cation-anion co-doped ZrO2 (V on 3.12% of metal sites, N on 1.56% of anion sites) in the antipolar orthorhombic Pbca phase, fully relaxed, single Zr31VO63N SQS / DFT (PBEsol) (remark: not checked against measurements) / shortest pseudocubic lattice parameter 5.011 Å / intermediate pseudocubic lattice parameter 5.064 Å / maximum pseudocubic lattice parameter 5.240 Å
monoclinic HfO2, space group P21/c, with Ce substituted on 12.5% of the cation sublattice, lattice-matched to the polar phase's (001) plane under -2% biaxial strain, own minimum-energy orientation, cation disorder from a single Hf28Ce4O64 SQS / DFT (r2SCAN) (remark: not checked against measurements; the monoclinic phase is strongly distorted) / shortest pseudocubic lattice parameter 4.983 Å / intermediate pseudocubic lattice parameter 5.183 Å / maximum pseudocubic lattice parameter 5.461 Å
antipolar orthorhombic Pbca Hf0.5Zr0.5O2 with a zinc cation fraction of 3.12% and a compensating oxygen-vacancy concentration of 1.56% of O sites, lattice-matched to the polar phase's (001) plane under -2% biaxial strain, own minimum-energy orientation, cation disorder from a single Zr16Hf15ZnO63 SQS / DFT (PBEsol) (remark: not checked against measurements) / shortest pseudocubic lattice parameter 4.932 Å / intermediate pseudocubic lattice parameter 5.131 Å / maximum pseudocubic lattice parameter 5.237 Å
layer-doped t-HfO2 (P42/nmc, Y cation fraction 6.25%, adjacent cation planes parallel to the polar phase's ac plane filled in succession, charge compensated by vacancies on 1.56% of the O sublattice), Hf30Y2O63 supercell, cell shape and volume relaxed to zero stress / hybrid DFT (HSE06) (remark: not checked against measurements; the tetragonal cell is distorted, and is tetragonal only on average) / shortest pseudocubic lattice parameter 5.088 Å / intermediate pseudocubic lattice parameter 5.093 Å / maximum pseudocubic lattice parameter 5.173 Å
Er-substituted polar orthorhombic HfO2 with Er on 6.25% of cation sites and 1.56% of the O sites vacant to compensate it, lattice-matched to the polar phase's (111) plane under 0% biaxial strain, own minimum-energy orientation, cation disorder from a single Hf30Er2O63 SQS / DFT-LDA (remark: not checked against measurements) / shortest pseudocubic lattice parameter 4.992 Å / intermediate pseudocubic lattice parameter 5.031 Å / maximum pseudocubic lattice parameter 5.188 Å
Lu-substituted polar orthorhombic Hf0.5Zr0.5O2 with Lu on 6.25% of cation sites and 1.56% of the O sites vacant to compensate it, lattice-matched to the polar phase's (111) plane under +2% biaxial strain, own minimum-energy orientation, cation disorder from a single Hf15Zr15Lu2O63 SQS / r2SCAN+rVV10 (remark: not checked against measurements) / shortest pseudocubic lattice parameter 5.092 Å / intermediate pseudocubic lattice parameter 5.121 Å / maximum pseudocubic lattice parameter 5.297 Å
yttrium and phosphorus co-doped HfO2, antipolar orthorhombic phase (Pbca), at 6.25% and 6.25% of cation sites, respectively, fully relaxed, single Hf28Y2P2O64 SQS / r2SCAN+rVV10 (remark: not checked against measurements) / shortest pseudocubic lattice parameter 5.065 Å / intermediate pseudocubic lattice parameter 5.073 Å / maximum pseudocubic lattice parameter 5.219 Å
antipolar o-ZrO2 (Pbca), in-plane lattice fixed to the polar phase's (011) plane at -2% biaxial strain, most stable orientation of this phase / DFT (PBEsol) (remark: not checked against measurements) / shortest pseudocubic lattice parameter 5.031 Å / intermediate pseudocubic lattice parameter 5.063 Å / maximum pseudocubic lattice parameter 5.152 Å
antipolar orthorhombic (Pbca) Hf0.5Zr0.5O2 with S on 6.25% of the anion sites, fully relaxed, single Hf16Zr16O60S4 SQS / r2SCAN+rVV10 (remark: not checked against measurements) / shortest pseudocubic lattice parameter 5.080 Å / intermediate pseudocubic lattice parameter 5.106 Å / maximum pseudocubic lattice parameter 5.313 Å
antipolar orthorhombic Pbca ZrO2 with a lanthanum cation fraction of 6.25% and a compensating oxygen-vacancy concentration of 1.56% of O sites, lattice-matched to the polar phase's (111) plane under -1% biaxial strain, own minimum-energy orientation, cation disorder from a single Zr30La2O63 SQS / DFT (PBEsol) (remark: not checked against measurements) / shortest pseudocubic lattice parameter 5.034 Å / intermediate pseudocubic lattice parameter 5.093 Å / maximum pseudocubic lattice parameter 5.257 Å
antipolar orthorhombic Pbca ZrO2 with a lutetium cation fraction of 6.25% and a compensating oxygen-vacancy concentration of 1.56% of O sites, lattice-matched to the polar phase's (001) plane under +2% biaxial strain, own minimum-energy orientation, cation disorder from a single Zr30Lu2O63 SQS / r2SCAN+rVV10 (remark: not checked against measurements) / shortest pseudocubic lattice parameter 4.967 Å / intermediate pseudocubic lattice parameter 5.172 Å / maximum pseudocubic lattice parameter 5.380 Å
antipolar orthorhombic Pbca HfO2 with a lanthanum cation fraction of 6.25% and a compensating oxygen-vacancy concentration of 1.56% of O sites, lattice-matched to the polar phase's (001) plane under -1% biaxial strain, own minimum-energy orientation, cation disorder from a single Hf30La2O63 SQS / DFT-LDA (remark: not checked against measurements) / shortest pseudocubic lattice parameter 4.953 Å / intermediate pseudocubic lattice parameter 5.071 Å / maximum pseudocubic lattice parameter 5.159 Å
Y-substituted polar orthorhombic ZrO2 with Y on 12.5% of cation sites and 3.12% of the O sites vacant to compensate it, lattice-matched to the polar phase's (001) plane under +2% biaxial strain, own minimum-energy orientation, cation disorder from a single Zr28Y4O62 SQS / DFT (PBEsol) (remark: not checked against measurements) / shortest pseudocubic lattice parameter 5.031 Å / intermediate pseudocubic lattice parameter 5.191 Å / maximum pseudocubic lattice parameter 5.374 Å
Sn-doped antipolar orthorhombic Pbca ZrO2 with 6.25% of the cation sites occupied by Sn, lattice-matched to the polar phase's (111) plane under +2% biaxial strain, own minimum-energy orientation, cation disorder from a single Zr30Sn2O64 SQS / DFT (r2SCAN) (remark: not checked against measurements) / shortest pseudocubic lattice parameter 5.096 Å / intermediate pseudocubic lattice parameter 5.136 Å / maximum pseudocubic lattice parameter 5.318 Å
Sr/Ta co-doped tetragonal Hf0.5Zr0.5O2 (P42/nmc) with 6.25% Sr and 12.5% Ta on the cation sites, fully relaxed, single Hf13Zr13Ta4Sr2O64 SQS / hybrid DFT (HSE06) (remark: not checked against measurements; the tetragonal cell is distorted, and is tetragonal only on average) / shortest pseudocubic lattice parameter 5.107 Å / intermediate pseudocubic lattice parameter 5.125 Å / maximum pseudocubic lattice parameter 5.166 Å
tetragonal P42/nmc ZrO2 in which N replaces 3.12% and Cl replaces 3.12% of the anions, Zr32O60N2Cl2 supercell, cell shape and volume relaxed to zero stress / DFT-LDA (remark: not checked against measurements; the tetragonal cell is distorted, and is tetragonal only on average) / shortest pseudocubic lattice parameter 5.077 Å / intermediate pseudocubic lattice parameter 5.091 Å / maximum pseudocubic lattice parameter 5.186 Å
monoclinic (P21/c) HfO2 with Pr on 18.8% of the cation sites and compensating vacancies on 4.69% of the O sites, stress-free, one quasi-random Hf26Pr6O61 cell / DFT (r2SCAN) (remark: not checked against measurements) / shortest pseudocubic lattice parameter 5.214 Å / intermediate pseudocubic lattice parameter 5.259 Å / maximum pseudocubic lattice parameter 5.353 Å
monoclinic P21/c HfO2 co-doped with Sr (3.12%) and W (3.12%) on the cation sublattice, fully relaxed, single Hf30SrWO64 SQS / DFT-LDA (remark: not checked against measurements) / shortest pseudocubic lattice parameter 5.061 Å / intermediate pseudocubic lattice parameter 5.154 Å / maximum pseudocubic lattice parameter 5.211 Å
Sc-doped tetragonal (P42/nmc) ZrO2 with Sc on 12.5% of cation sites and compensating vacancies on 3.12% of O sites, lattice-matched to the polar phase's (111) plane under +2% biaxial strain, own minimum-energy orientation, cation disorder from a single Zr28Sc4O62 SQS / DFT (PBEsol) (remark: not checked against measurements; the tetragonal cell is distorted, and is tetragonal only on average) / shortest pseudocubic lattice parameter 5.093 Å / intermediate pseudocubic lattice parameter 5.116 Å / maximum pseudocubic lattice parameter 5.185 Å
La-doped tetragonal (P42/nmc) Hf0.25Zr0.75O2 with La on 6.25% of cation sites and compensating vacancies on 1.56% of O sites, fully relaxed, single Zr23Hf7La2O63 SQS / DFT-LDA (remark: not checked against measurements) / shortest pseudocubic lattice parameter 5.062 Å / intermediate pseudocubic lattice parameter 5.067 Å / maximum pseudocubic lattice parameter 5.131 Å
lanthanum and phosphorus co-doped Hf0.5Zr0.5O2, antipolar orthorhombic phase (Pbca), at 3.12% and 3.12% of cation sites, respectively, fully relaxed, single Hf15Zr15LaPO64 SQS / r2SCAN+rVV10 (remark: not checked against measurements) / shortest pseudocubic lattice parameter 5.030 Å / intermediate pseudocubic lattice parameter 5.105 Å / maximum pseudocubic lattice parameter 5.270 Å
antipolar orthorhombic (Pbca) HfO2 with Sc on 6.25% of the cation sites and compensating vacancies on 1.56% of the O sites, clamped to the polar phase's (001) plane at 0% biaxial strain, in its own lowest orientation, one quasi-random Hf30Sc2O63 cell / DFT (r2SCAN) (remark: not checked against measurements) / shortest pseudocubic lattice parameter 5.030 Å / intermediate pseudocubic lattice parameter 5.062 Å / maximum pseudocubic lattice parameter 5.240 Å
baddeleyite-type (P21/c) ZrO2 with Mg substituting 3.12% of the cations, dopant-compensating vacancies on 1.56% of the O sites and additional uncompensated vacancies on 1.56% of the O sites, fully relaxed, single Zr31MgO62 SQS / hybrid DFT (HSE06) (remark: not checked against measurements) / shortest pseudocubic lattice parameter 5.152 Å / intermediate pseudocubic lattice parameter 5.185 Å / maximum pseudocubic lattice parameter 5.318 Å
antipolar orthorhombic Pbca Hf0.5Zr0.5O2 with a thulium cation fraction of 6.25% and a compensating oxygen-vacancy concentration of 1.56% of O sites, fully relaxed, single Hf15Zr15Tm2O63 SQS / DFT (PBEsol) (remark: not checked against measurements) / shortest pseudocubic lattice parameter 5.021 Å / intermediate pseudocubic lattice parameter 5.084 Å / maximum pseudocubic lattice parameter 5.243 Å
P21/c monoclinic phase of Hf0.75Zr0.25O2 with Y dopants at 12.5% of cation sites and charge-neutralizing O vacancies at 3.12% of sites, fully relaxed, single Hf21Zr7Y4O62 SQS / DFT (PBEsol) / shortest pseudocubic lattice parameter 5.153 Å / intermediate pseudocubic lattice parameter 5.200 Å / maximum pseudocubic lattice parameter 5.306 Å
antipolar orthorhombic (Pbca) HfO2 with Al on 12.5% of the cation sites and compensating vacancies on 3.12% of the O sites, clamped to the polar phase's (001) plane at +2% biaxial strain, in its own lowest orientation, one quasi-random Hf28Al4O62 cell / r2SCAN+rVV10 (remark: not checked against measurements) / shortest pseudocubic lattice parameter 4.864 Å / intermediate pseudocubic lattice parameter 5.073 Å / maximum pseudocubic lattice parameter 5.353 Å
polar orthorhombic (Pca21) ZrO2 with Ce on 12.5% of the cation sites, lattice-matched to the polar phase's (111) plane under -2% biaxial strain, own minimum-energy orientation, cation disorder from a single Zr28Ce4O64 SQS / r2SCAN+rVV10 (remark: not checked against measurements) / shortest pseudocubic lattice parameter 5.091 Å / intermediate pseudocubic lattice parameter 5.115 Å / maximum pseudocubic lattice parameter 5.255 Å
strontium and tungsten co-doped ZrO2, antipolar orthorhombic phase (Pbca), at 3.12% and 3.12% of cation sites, respectively, fully relaxed, single Zr30SrWO64 SQS / DFT (r2SCAN) (remark: not checked against measurements) / shortest pseudocubic lattice parameter 5.058 Å / intermediate pseudocubic lattice parameter 5.111 Å / maximum pseudocubic lattice parameter 5.275 Å
antipolar Pbca phase of ZrO2 with 3.12% of anion sites occupied by C and 3.12% of O sites left vacant for charge compensation, Zr32C2O60 supercell, cell shape and volume relaxed to zero stress / DFT-LDA (remark: not checked against measurements) / shortest pseudocubic lattice parameter 5.020 Å / intermediate pseudocubic lattice parameter 5.058 Å / maximum pseudocubic lattice parameter 5.184 Å
Ti-doped orthorhombic Pbcn HfO2 with 12.5% of cation sites doped, lattice-matched to the polar phase's (001) plane under 0% biaxial strain, own minimum-energy orientation, cation disorder from a single Hf28Ti4O64 SQS / DFT-LDA (remark: not checked against measurements) / shortest pseudocubic lattice parameter 4.937 Å / intermediate pseudocubic lattice parameter 5.156 Å / maximum pseudocubic lattice parameter 5.514 Å
aluminum and vanadium co-doped HfO2, antipolar orthorhombic phase (Pbca), at 6.25% and 6.25% of cation sites, respectively, fully relaxed, single Hf28Al2V2O64 SQS / DFT (r2SCAN) (remark: not checked against measurements) / shortest pseudocubic lattice parameter 4.957 Å / intermediate pseudocubic lattice parameter 5.035 Å / maximum pseudocubic lattice parameter 5.184 Å
tetragonal P42/nmc HfO2 co-doped with Gd on 12.5% of cation sites and F on 6.25% of anion sites, fully relaxed, single Hf28Gd4O60F4 SQS / DFT (PBEsol) (remark: not checked against measurements; the tetragonal cell is distorted, and is tetragonal only on average) / shortest pseudocubic lattice parameter 5.107 Å / intermediate pseudocubic lattice parameter 5.124 Å / maximum pseudocubic lattice parameter 5.198 Å